Computed values

| Compound | Space group | Case | Method | Remark | Result |
|---|---|---|---|---|---|
| Li4GeCO6 | C2 | under 12 GPa pressure | r2SCAN | - | lattice parameter b 5.177 Å; c 5.284 Å; density 3.388 g cm⁻³; average nearest-neighbor distance 1.607 Å; shortest O–neighbor distance in the first coordination shell 1.255 Å; longest O–X distance (X = first-shell neighbor) 1.884 Å |
| IrW5 | Cmmm | under 7.5 GPa pressure | PBEsol | doubtful | lattice parameter b 12.95 Å |
| LaBa3As2 | Immm | - | PBEsol | doubtful | lattice parameter b 4.945 Å |
| ScTeCl | - | sheet | r2SCAN | doubtful | lattice parameter b 6.208 Å; average first-shell bond length around the Sc site 2.264 Å |